Computed values

HISS gives Cr substituting for Sn in alpha-Sn (Fd-3m) (1 in 32) a DOS near E_F (about ±0.4 eV) of 0.128 states/eV per atom and a maximum site-projected spin moment of 3.992 μ_B. r2SCAN meta-GGA predicts that Cr₃NbTi₂N₆ (No. 156) has a DOS near E_F (about ±0.4 eV) of 0.262 states/eV per atom, a spin polarisation near the Fermi level of -28.58 % and a maximum site-projected spin moment of 2.533 μ_B. DFT (PBEsol) gives hafnium incorporated on the lanthanum sublattice (HfLa) (12-fold site) in La₂Sn₅ (No. 10) (1 in 8) a DOS near E_F (about ±0.4 eV) of 0.495 states/eV per atom. HSE06 hybrid DFT gives Ti₆N₅ (No. 12) a DOS near E_F (about ±0.4 eV) of 0.335 states/eV per atom. r2SCAN meta-GGA predicts that D019 MoCo₃ (No. 194) has a DOS near E_F (about ±0.4 eV) of 0.710 states/eV per atom, a spin polarisation near the Fermi level of 7.43 % and a maximum site-projected spin moment of 0.663 μ_B. r²SCAN+D3(BJ) gives a neutral magnesium vacancy (VMg) in Mg₂ScPd₃ (No. 123) (48-atom cell) a DOS near E_F (about ±0.4 eV) of 0.398 states/eV per atom. BEEF-vdW gives LaPdAs (No. 194) (remark: doubtful: the average over energy may be far from the value at the Fermi level itself, and can even change the other way) a DOS near E_F (about ±0.4 eV) of 0.487 states/eV per atom. rev-vdW-DF2 gives Co₃Ni₅ (No. 10) a DOS near E_F (about ±0.4 eV) of 1.210 states/eV per atom, a spin polarisation near the Fermi level of -64.30 % and a maximum site-projected spin moment of 1.635 μ_B. DFT (PBEsol) predicts that silver incorporated on the platinum sublattice (AgPt) (next to 3 Pt and 3 Te) in mitrofanovite Pt₃Te₄ (No. 166) (1 in 12) has a DOS near E_F (about ±0.4 eV) of 0.342 states/eV per atom. GAM gives germanium incorporated on the antimony sublattice (GeSb) in Pt₆CuSb (No. 225) (1 in 4) a DOS near E_F (about ±0.4 eV) of 0.761 states/eV per atom. r2SCAN meta-GGA gives TiNbFe₄ (No. 164) (remark: doubtful) a DOS near E_F (about ±0.4 eV) of 0.896 states/eV per atom, a spin polarisation near the Fermi level of -1.51 % and a maximum site-projected spin moment of 2.330 μ_B. HSE12s predicts that a neutral silicon vacancy (VSi) (site 4 of 8) in Zr₃Ti₄NiSi₈ (No. 6) (32-atom cell) has a DOS near E_F (about ±0.4 eV) of 0.448 states/eV per atom. r2SCAN meta-GGA gives WVS3Se (P3m1) a DOS near E_F (about ±0.4 eV) of 0.180 states/eV per atom, a spin polarisation near the Fermi level of -48.02 % and a maximum site-projected spin moment of 0.972 μ_B. DFT-LDA gives In2AlN2As (P3m1) a DOS near E_F (about ±0.4 eV) of 0.086 states/eV per atom. HSE06 hybrid DFT predicts that a neutral Ga vacancy in LaPdGa2Al4 (P4/mmm) (32-atom cell) has a DOS near E_F (about ±0.4 eV) of 0.218 states/eV per atom. DFT (PBEsol) predicts that Ga substituting for Sb in Pd6Ge2Sb (P31m) (1 in 6) has a DOS near E_F (about ±0.4 eV) of 0.214 states/eV per atom. r2SCAN meta-GGA gives tungsten incorporated on the zirconium sublattice (WZr) in AlB2-type ZrB₂ (1 in 8) a DOS near E_F (about ±0.4 eV) of 0.168 states/eV per atom. GFN1-xTB (tight binding) predicts that W₃SeS (No. 63) has a DOS near E_F (about ±0.4 eV) of 0.670 states/eV per atom. r2SCAN meta-GGA predicts that indium incorporated on the silver sublattice (InAg) in SrAu₂Ag₂ (No. 139) (1 in 10) has a DOS near E_F (about ±0.4 eV) of 0.359 states/eV per atom. r²SCAN+SOC gives a neutral carbon vacancy (VC) (site 1 of 3) in ordered Zr₀.₂₅Ti₁.₇₅C (No. 6) (36-atom cell) a DOS near E_F (about ±0.4 eV) of 0.685 states/eV per atom. DFT (PBEsol) gives silver incorporated on the magnesium sublattice (AgMg) in half-Heusler MgNiSb (1 in 8) a DOS near E_F (about ±0.4 eV) of 0.485 states/eV per atom. r2SCAN meta-GGA gives Ir substituting for Co (12-fold site) in Co4N (Pm-3m) (1 in 32) a DOS near E_F (about ±0.4 eV) of 0.848 states/eV per atom, a spin polarisation near the Fermi level of -78.06 %, a total magnetization of the cell of 53.72 μ_B and a maximum site-projected spin moment of 2.112 μ_B. SOGGA gives Pd₂Au₅Hg₂ (No. 12) a DOS near E_F (about ±0.4 eV) of 0.332 states/eV per atom. optB86b-vdW predicts that chlorine incorporated on the nitrogen sublattice (ClN) (next to 3 Mo and 3 Ru) in Mo₂CrRuN₄ (No. 164) (1 in 16) (remark: doubtful) has a DOS near E_F (about ±0.4 eV) of 0.689 states/eV per atom, a spin polarisation near the Fermi level of 4.55 %, a total magnetization of the cell of 0.780 μ_B and a maximum site-projected spin moment of 1.779 μ_B.